First-principles data

Ni6CoPt in P-6m2, #187 was studied in r2SCAN meta-GGA, where its Poisson's ratio (Hill average) equals 0.386, its longitudinal speed of sound in a polycrystal equals 5.118 km/s, its transverse speed of sound in a polycrystal equals 2.209 km/s and its elastic Debye temperature equals 331.4 K.

Within HSE06 hybrid DFT, Zn8STe7 in R3m, #160 is found to have a calculated widest gap near the Fermi level of 1.488 eV and a calculated gap between filled and empty levels of 1.488 eV.

Within DFT (PBEsol), silver on the platinum site (next to 8 Ni and 4 Pt) in Fe3Pt2Pd2Ni3 in P4mm, #99 (doped with 12.5% silver) is found to have a lattice constant a of 2.646 Å, a lattice constant c of 18.05 Å, a mean distance from the doped site to its 12 nearest neighbours of 2.655 Å and a change in volume per atom of 0.218 %.

ZrTiCo2Ge2 in Cm was studied in optB88-vdW (remark: doubtful: it includes the strain energy of another functional's geometry), where its energy of mixing from TiCoGe and ZrCoGe in the P63mc structure equals 0.143 meV/atom.

Within r2SCAN meta-GGA, the neutral hydrogen interstitial in Sn2Si3 in Cm, #8 (30-atom host supercell, Si-rich regime) is found to have a formation energy of 1.24 eV.

Within r2SCAN meta-GGA, a neutral Ga vacancy (site 1 of 2) in MgPt12Ga3 in P4/mmm (32-atom cell) is found to have a density of states within about 0.4 eV of the Fermi level of 0.683 states/eV per atom.

Within HSE06 hybrid DFT, the (11-20) surface of GaAl3P3As in P3m1, #156 (7.8 Å thin film) is found to have an electron affinity of 3.63 eV.

Within HSE06 hybrid DFT, the neutral hydrogen interstitial in InGa3Al2N6 in C222, #21 (24-site supercell, all Δμ = 0 relative to the elemental phases) (remark: doubtful: it includes the strain energy of another functional's geometry) is found to have a formation energy of 3.16 eV.

A neutral manganese-site vacancy in HfMnInS3 in Cmcm, #63 (36-site supercell, all Δμ = 0 relative to the elemental phases) was studied in HSE06 hybrid DFT (remark: not the ground state; doubtful: it includes the strain energy of another functional's geometry), where its formation energy equals -0.05 eV.

Within mBEEF, tungsten on the copper site in delafossite LaCuO2 in R-3m, #166 (1 in every 8 substituted) (remark: doubtful: the run may have ended in a false, metastable or unconverged electronic or spin state) is found to have a calculated widest gap near the Fermi level of 0.541 eV and a calculated gap between filled and empty levels of 0.000 eV.

Rb substituting for Ba in Ba2ZnSi2O7 in C2/c (25% Rb) was studied in r2SCAN meta-GGA, where its lattice constant a equals 8.485 Å, its lattice constant b equals 10.82 Å, its lattice constant c equals 8.486 Å, its mean distance from the doped site to its 8 nearest neighbours equals 2.944 Å and its change in volume per atom equals 1.939 %.

Within DFT (PBEsol), the (111) surface of Cs2ThI6 in Fm-3m, #225 (13.7 Å thin film) is found to have a calculated band gap of 3.10 eV.

A neutral Sn-on-Cu antisite in Ag2CuSnTe4 in I-42m (32-atom cell) was studied in DFT-LDA, where its density of states within about 0.4 eV of the Fermi level equals 0.331 states/eV per atom.

Cadmium on the zinc site in zinc metagermanate ilmenite (1 in every 8 substituted) was studied in HSE06 hybrid DFT (remark: doubtful: it includes the strain energy of another functional's geometry), where its substitution energy equals 1.13 eV.

The (100) surface of In5PAs4 in I4/mmm (7.9 Å film) was studied in HSE06 hybrid DFT (remark: doubtful), where its density of states within about 0.2 eV of the Fermi level equals 0.312 states/eV per atom.

Within DFT (PBEsol), the (010) surface of Y2PtSi in Amm2 (9.9 Å film) is found to have a density of states within about 0.2 eV of the Fermi level of 0.887 states/eV per atom.

Nitrogen on the oxygen site (site 2 of 3) in barium tungstate (BaWO4) in P21/m, #11 (1 in every 16 substituted) was studied in DFT-LDA, where its net spin moment of the cell equals 1 μB and its largest spin moment on one atom equals 0.597 μB.

A neutral tellurium-on-cadmium antisite in BeCdZnTe3 in P3m1, #156 (24-atom supercell) was studied in HSE06 hybrid DFT, where its mean outward shift of the defect site's first shell of neighbours equals 0.114 Å and its largest shift of a host atom equals 0.460 Å.

Within r2SCAN meta-GGA, the (100) surface of Sn2Si3C2Ge3 in I-4m2, #119 (3.7 Å thin film) (remark: doubtful: the cells may differ in a second way, such as a distortion that only some of them made, so their differences needn't come from the stated change) is found to have a work function of 4.52 eV.

Within MACE-MPA-0 (machine-learned potential), Rb2Te5 in C2/m, #12 is found to have a volume of 41.4 Å³ per atom.

Within DFT-LDA, In6BiSb2Se3 in C2/m is found to have a volume of 25.7 Å³ per atom.

Within HISS, a (001)-oriented slab of Ag4Cu (film thickness ca. 11 Å, Miller indices {103} in the underlying tetragonal lattice, Pd substitution at the outermost Ag positions) is found to have a calculated band gap of 0.00 eV.

Within DFT (PBEsol), a (11-20)-oriented slab of Ti2SnN (thickness ≈ 8 Å, indices referred to the ordered cell, Pb substituted for the outermost Sn) is found to have a work function of 3.61 eV.

Lu2Cu2Co2AsP3 in C2, #5 was studied in SevenNet-l3i5 (machine-learned potential), where its volume equals 14.5 Å³ per atom.

Pt2ZnSi2 in C2/m, #12 was studied in DFT (PBEsol), where its formation energy equals -0.54 eV per atom.

YbCd2 in P63/mmc, #194 was studied in DFT (PBEsol), where its density of states within about 0.4 eV of the Fermi level equals 3.608 states/eV per atom.

NbRuRhAl in P4mm, #99 was studied in DFT (PBEsol), where its elastic Debye temperature equals 432.0 K.

Within DFT-LDA, a substitutional hafnium impurity in hcp cobalt (1 in every 36 substituted) (remark: doubtful: it includes the strain energy of another functional's geometry) is found to have a substitution energy of -0.06 eV.

The (100) surface of zircon-type bismuth vanadate (11.0 Å thin film) was studied in DFT (PBEsol), where its ionization energy equals 7.44 eV.

Ga2AlBAs4 in R3m, #160 was studied in BEEF-vdW (remark: doubtful: it includes the strain energy of another functional's geometry), where its formation energy equals -0.13 eV per atom.

Within HSE06 hybrid DFT, BeZnSe2 in Pmc21 is found to have a calculated widest gap near the Fermi level of 3.415 eV and a calculated gap between filled and empty levels of 3.415 eV.

The (10-11) surface of Sn3As2S6 in P-3 (4.4 Å film) was studied in HISS, where its ionization energy equals 5.13 eV.